Formula & Space group & Case & Method & Result \\
\hline
KTlCl$_2$ (potassium thallium chloride) & P4/mmm, #123 & - & r2SCAN+rVV10 & static dielectric constant κ 11.8 \\
Na$_2$LiCoF$_6$ (sodium lithium cobalt fluoride) & R-3, #148 & no spin & r2SCAN+U & computed band gap 3.72 eV \\